| Compound | Symmetry | Case | Functional | Remark | Result |
|---|---|---|---|---|---|
| a-InGaZnO (In:Ga:Zn = 1:3:6) | - | Zn atom (bonded to 4 O; 3.79 Å from the defect) at an O vacancy holding one H (charge +1; as H on metal; the missing O was bonded to 1 In, 2 Ga and 1 Zn; nearest metals Ga at 1.8 Å, Zn at 1.9 Å, In at 2.6 Å, Ga at 2.9 Å and Ga at 3.3 Å) | DFT (r2SCAN) | such values missed their lab check; a learned potential made the glass; includes a lasting rearrangement of the glass | ⁶⁷Zn quadrupole coupling constant (C_Q) 19.3 MHz; asymmetry ηQ of the quadrupole coupling tensor 0.32 |
| underdense amorphous InGaZnO₄ of density 5.24 g/cm³ | - | O atom (bonded to 2 In and 2 Zn; 3.93 Å from the defect) at an O vacancy holding one H (charge +1; as H on metal; the missing O was bonded to 1 In, 2 Ga and 1 Zn; nearest metals Ga at 2.0 Å, Ga at 2.0 Å, Zn at 2.1 Å, In at 2.4 Å and Zn at 3.7 Å) | DFT (r2SCAN) | not checked against measurements; a learned potential made the glass; the structure isn't a minimum in HSE06; without the cell's charged background, about 0.2 eV higher per unit of positive charge; with the core hole its sign may differ | O 1s binding energy shift without final-state effects, relative to the O average in the defect-free film -0.27 eV; change in the atom's initial-state O 1s binding energy on introducing the defect 0.04 eV |
| a-InGaZnO (In:Ga:Zn = 1:1:2) | - | Ga atom (bonded to 4 O at 1.83 to 1.95 Å), defect-free quenched configuration #3 | r2SCAN with semicore states | such values missed their lab check; a learned potential made the glass | C_Q(⁷¹Ga) -29.6 MHz |
| (110) 180° DW in the tetragonal phase of KNbO₃ | - | ε11 = ε22 = -2%, P ∥ x3 | DFT (r2SCAN) | not checked against measurements; the path didn't fully converge | areal energy barrier for rigid domain-wall motion by one step 174.8 mJ/m² |
| single gas-phase pair of neutral Li and Ru atoms | - | lowest-energy electronic solution found, head-on encounter, energy as ECM | scalar-relativistic Hartree-Fock | not checked against measurements | turning-point distance for a collision energy of 1000 eV 0.3205 Å; turning-point distance for a collision energy of 3000 eV 0.1862 Å |
| HNMe2 adsorbed on TiN(111), with a full layer of NH in the places of the next N | - | coverage 1.08 per nm², intact | r2SCAN+rVV10 | an idealized termination | energy cost of deforming the surface to its adsorbed geometry 0.04 eV; E_def(adsorbate) 0.00 eV; E_int between the deformed adsorbate and surface -0.47 eV; E_ads,nl (nonlocal dispersion part of the adsorption energy) -0.25 eV |
| AlEt3 adsorbed on Mo(110), with half a layer of O in threefold hollows (2×1) | - | coverage 0.89 per nm², reacted: split into AlC4H10 (on O) and C2H5 (on Mo), 1 Al-C bond opened | rev-vdW-DF2 | not checked against measurements; counts from the monomer, though the vapour can be largely dimers; other products may be lower | ΔE_ads, reactive, from the gas phase (exothermic < 0) -2.60 eV |
| TiO₂:Te (rutile, 3 Te_Ti in 8 f.u.) | - | one special quasirandom structure, stress-free, space group C2 | r2SCAN+rVV10 | not checked against measurements | effective co-ordination number of tellurium 3.9; maximum Te displacement from the ideal position 0.20 Å; maximum O displacement from the ideal position 0.48 Å |
| gaseous MoOCl(NH2) | - | name: amidochlorooxomolybdenum | PBE0-D3(BJ)//ωB97X-D3(BJ) | the singlet is spin-contaminated, so the true gap may differ much; a ground state's spin is unsure | singlet energy relative to the triplet (without ZPE) 0.17 eV |
| Ta₄N₃ | #139 | aluminum replacing tantalum, ordered phase, most stable inequivalent site, chemical-potential limits set by the elemental phases or by vacancies forming spontaneously, no other compounds considered | DFT (r2SCAN) | not checked against measurements | heat of solution of bulk aluminum at the Ta-rich limit 0.42 eV; heat of solution of bulk aluminum at the N-rich limit 0.13 eV |
| β-phase Ga₂O₃ (C2/m) at a doping level of 3.2×10²¹ cm⁻³ (F substituting for 5.56% of the O atoms) | - | periodically repeated neutral dopants, site with 3 Ga neighbors (1 tetrahedrally coordinated), r2SCAN lattice constants of the pristine host, site symmetry m, no SOC | TASK on r2SCAN geometries | not checked against measurements; another form is close in energy, and other methods may prefer it | v_doped/v_undoped (band velocity at the Fermi surface, supercell folding corrected) 0.99; spectral weight of the unfolded band at the Fermi surface 94 %; F-projected weight of the band at EF 3.0 %; fraction of the band on the replaced host atom prior to doping, at the Fermi surface 3.0 % |
| gas-phase dissociative electron attachment e⁻ + C2H3F → CHF=CH⁻ + H | - | parent molecule: fluoroethylene | ωB97M-V//ωB97X-D3(BJ) | not checked against measurements | thermochemical threshold at 0 K 3.34 eV |
| iridium in place of an tungsten atom in amorphous W₅₀Si₂₀N₃₀ | - | sample mean, one value per site | PBEsol on r2SCAN geometries | not checked against measurements; a learned potential made the glass; the glass settled further at some sites | substitutional defect formation energy (bulk Ir and bulk W reservoirs) 0.67 eV |
| an extra Cu atom in amorphous WSi2 | - | relaxed from the largest voids, mean over sites | DFT (r2SCAN) | not checked against measurements; a learned potential made the glass | solution energy relative to bulk Cu 0.04 eV |
| Si–O bond cleavage in Si(OH)F₂-OSiH₃ (a cluster model of SiO₂) by F⁻ in aqueous solution | - | with 3 extra explicit water molecules and 1 M etchant, via an associative route | r2SCAN-D4/SMD//B3LYP-D4 | this method missed its lab check | activation free energy at 25 °C (largest rise from the reactants or any earlier minimum) 57.9 kJ/mol; log10 of the Eyring rate constant per bond (s⁻¹) at 25 °C and 1 M etchant 2.7 |
| tBuNH2 adsorbed on bare α-Al2O3(0001) | - | coverage 0.73 per nm², intact | ωB97M-V//r2SCAN+rVV10 | - | binding energy to the surface (negative if bound) -2.24 eV |
| a-InGaZnO (In:Ga:Zn = 2:1:3) | - | Ga atom (bonded to 4 O at 1.82 to 1.85 Å), defect-free quenched configuration #1 | LAK on r2SCAN geometries | such values missed their lab check; a learned potential made the glass | C_Q(⁷¹Ga) 16.8 MHz |
| rock-salt LuS | - | Fuchs–Sondheimer p = 0, no grain-boundary scattering, averaged over orientations | r2SCAN + a Boltzmann size-effect model | not checked against measurements; its bulk resistivity comes from a calculation that missed its lab check; the phonons aren't converged | resistivity of a 5 nm wide square wire at 295 K 44.2 μΩ·cm; resistivity of a 10 nm wide square wire at 295 K 34.6 μΩ·cm; resistivity of a 20 nm wide square wire at 295 K 30.2 μΩ·cm; resistivity of a 50 nm wide square wire at 295 K 27.7 μΩ·cm |
| breaking of the silicon-silicon bond in Si(SiH₃)F₂-SiH₃ (a molecular model of silicon) by the HF₂⁻ ion in water | - | associative alternative to the lowest reaction path identified, at 1 M etchant with 3 more explicit waters | ωB97M-V/SMD//B3LYP-D4 | this method missed its lab check; the vibrations don't confirm a saddle | activation free energy at 25 °C (largest rise from the reactants or any earlier minimum) 56.6 kJ/mol |
| H_O at the 180° domain wall on (100) in polar orthorhombic Hf₀.₅Zr₀.₅O₂ (space group Pca2_1) | - | with the tetragonal pattern reversed and the polar layers in register, cations ordered in planes that alternate along c, charge +1, defect at (0.25, 0.75, 0.25) of the non-polar parent's cell, 3-fold O site, one defect per 51 Å² of wall | r2SCAN on r2SCAN+rVV10 geometries | not checked against measurements; the two domains differ here, though by symmetry they shouldn't; uncorrected for its images' field, which can attract the wall | absolute energy difference between the two domains 0.038 eV |
| Ni at the Σ5 (001) twist grain boundary in fcc Rh | - | one solute atom per 0.72 nm² | DFT (r2SCAN) | this method missed its lab check | segregation energy at the preferred site with respect to the substitutional position in bulk Rh (negative = exothermic) -0.15 eV |
| pseudomorphic W overlayer on Ti(0001) | - | - | DFT-PBEsol | the same calculation in r2SCAN+rVV10 missed its lab check on wetting; the slab's magnetism may be an artefact | ΔEf (ML 1) per atom vs. unstrained bulk metal, negative for wetting 0.68 eV; energy per atom to add ML 2, referenced to strain-free bulk metal 0.30 eV; energy per atom to add ML 3, referenced to strain-free bulk metal 0.38 eV; γ(1 ML/substrate) − γ(bare substrate), with μ_metal = E_bulk 1.50 J/m2; energy released per atom on forming the first monolayer from free gas-phase atoms (positive if exothermic) 8.46 eV; energy per atom to bury the first monolayer beneath the top substrate layer -0.47 eV |
| InAs (F-43m) with a substitutional oxygen concentration of 1.1×10²¹ cm⁻³ (6.25% of the arsenic sublattice) | - | neutral dopant repeated periodically, cell clamped at the dopant-free r2SCAN+rVV10 lattice, SO coupling ignored | TASK on r2SCAN geometries | not checked against measurements; its carriers are neither clearly free nor bound | host-core-aligned shift of the valence band maximum (VBM) with doping -0.133 eV; unfolded spectral weight of the valence band maximum 85 %; oxygen character of the valence band edge 1.7 % |
| clean (110) surface of tungsten | - | reaction Ta(NMe2)5 → Ta(NMe2)4* + NMe2* (Ta(NMe2)5 = pentakis(dimethylamido)tantalum) at a full inhibitor layer of (dimethylamino)trimethylsilane (bound by SiMe3(NMe2) → SiC5H14N* + ½ H2; 2.0 per nm²), supercell area 1.48 nm², p_gas = 10 Pa | transition-state theory on rev-vdW-DF2//r2SCAN+rVV10 | not checked against measurements; a product has no bond to the surface, and might desorb; the inhibitors move aside, over an unknown barrier; with estimated vibrations | log10 of the net turnover frequency in s⁻¹ at 150 °C, neglecting competing reactions -34.4; log10 of the net turnover frequency in s⁻¹ at 250 °C, neglecting competing reactions -29.1; log10 of the net turnover frequency in s⁻¹ at 350 °C, neglecting competing reactions -25.4 |